Computed values

We ran r2SCAN+rVV10 with HSE06 band edges on Fe on the Cd site in Cd₄S₂SeTe (space group I-42m) and found that its spectral width of the emission at room temperature (e⁻ capture, initial q = +1) is 0.27 eV.
When Mo on the Ti site in anatase O₂Ti (space group I4₁/amd) is calculated with hybrid DFT (HSE06) (remark: further charges may be stable), the PL FWHM (300 K, hole capture, initial charge +1) is 0.69 eV.
When Ba on the Y site in cubic O₃Y₂ (space group Ia-3) (on the 8a site, fractional coordinates 0, 0, 0) is calculated with r2SCAN with HSE06 band edges (remark: further charges may be stable), the spectral width of the emission at room temperature (e⁻ capture, initial q = 0) is 0.67 eV.
We ran DD-RSH-CAM on N on the Ga site in BGa₇N₈ (space group Cm) (site multiplicity 4, Wyckoff letter b, coordinates 0.27, 0.25, 0.51) (remark: further charges may be stable) and found that its PL FWHM (300 K, hole capture, initial charge 0) is 0.53 eV.
When P on S's site in TiS3 (space group P21/m) (site 2e at 0.03 0.25 0.82) is calculated with r2SCAN+rVV10 with HSE06 band edges, the spectral width of the emission at room temperature (e⁻ capture, initial q = 0) is 0.28 eV.
When a missing N atom in Ba₃F₃N (space group P2₁/m) is calculated with r2SCAN with HSE06 band edges (remark: further charges may be stable), the PL FWHM (300 K, hole capture, initial charge +1) is 0.45 eV.
We ran r2SCAN with HSE06 band edges on a Te self-interstitial in zinc-blende BeTe and found that its spectral width of the emission at room temperature (e⁻ capture, initial q = +1) is 0.22 eV.
When interstitial Ni in monoclinic ZrO2 (space group P21/c) is calculated with hybrid DFT (HSE06) (remark: further charges may be stable), the PL FWHM (300 K, hole capture, initial charge +1) is 0.74 eV.
We ran r2SCAN with HSE06 band edges on Cr on the Te site in AlO₆TeY (space group P-31c) (remark: further charges may be stable) and found that its PL FWHM (300 K, hole capture, initial charge -2) is 0.65 eV.
When a missing Si atom in Al₂SiTe (space group I-42d) is calculated with r2SCAN+rVV10 with HSE06 band edges (remark: further charges may be stable), the PL FWHM (300 K, hole capture, initial charge -1) is 0.36 eV.
When As on In's site in InGa2As3 (space group Cc) is calculated with r2SCAN+rVV10 with HSE06 band edges, the PL FWHM (300 K, hole capture, initial charge 0) is 0.19 eV.
We ran r2SCAN with HSE06 band edges on an O self-interstitial in GaO₄V (space group Cmcm) and found that its PL FWHM (300 K, hole capture, initial charge -2) is 0.64 eV.
We ran r2SCAN with HSE06 band edges on a missing Be atom in Al₂BeN₄Si (space group I-42m) and found that its spectral width of the emission at room temperature (e⁻ capture, initial q = -1) is 0.62 eV.
When a N self-interstitial in N₆Sr₅Ti₂ (space group C2/c) is calculated with r2SCAN with HSE06 band edges, the PL FWHM (300 K, hole capture, initial charge -1) is 0.54 eV.
We ran r2SCAN with HSE06 band edges on a missing O atom in h-InO₃Y (Wyckoff site 6c, atomic coordinates 0.31, 0, 0.1) (remark: further charges may be stable) and found that its PL FWHM (300 K, hole capture, initial charge +1) is 0.60 eV.
When N on the O site in Ba₂O₃Zn (space group C2/c) (4e site (0, 0.41, 0.25)) is calculated with r2SCAN with HSE06 band edges, the spectral width of the emission at room temperature (e⁻ capture, initial q = 0) is 0.50 eV.
We ran r2SCAN with HSE06 band edges on Al on the Be site in Be₂K₂Na₄O₅ (space group P4₂/mnm) and found that its PL FWHM (300 K, hole capture, initial charge 0) is 0.72 eV.
When interstitial Mn in β-Si3N4 (space group P63/m) is calculated with hybrid DFT (HSE06), the spectral width of the emission at room temperature (e⁻ capture, initial q = +2) is 0.55 eV.
When a missing Se atom in chalcopyrite AlCuSe₂ is calculated with r2SCAN with HSE06 band edges, the PL FWHM (300 K, hole capture, initial charge -1) is 0.26 eV.
We ran r2SCAN with HSE06 band edges on Mn on the Mg site in CaMgO₆Si₂ (space group C2/c) (remark: further charges may be stable; Its formation energy is below zero at every Fermi level, so either the crystal takes up this defect in bulk, or a competing phase that would limit it isn't listed) and found that its spectral width of the emission at room temperature (e⁻ capture, initial q = +1) is 0.83 eV.
When Dy on the Ag site in Ag₂AlGaO₄ (space group P-3m1) is calculated with r2SCAN with HSE06 band edges (remark: further charges may be stable), the PL FWHM (300 K, hole capture, initial charge +1) is 0.36 eV.
We ran r2SCAN with HSE06 band edges on a missing S atom in FeSSb (space group P2₁/c) and found that its spectral width of the emission at room temperature (e⁻ capture, initial q = +1) is 0.26 eV.
When a missing O atom in HfO₈Ti₃ (space group P-1) (site multiplicity 2, Wyckoff letter i, coordinates 0.42, 0.63, 0.65) is calculated with r2SCAN with HSE06 band edges (remark: further charges may be stable), the PL FWHM (300 K, hole capture, initial charge +1) is 0.43 eV.
We ran r2SCAN with HSE06 band edges on a missing O atom in As₂O₉Zn₄ (space group P2₁/c) (4e site (0.49, 0.17, 0.01)) (remark: further charges may be stable) and found that its PL FWHM (300 K, hole capture, initial charge 0) is 0.64 eV.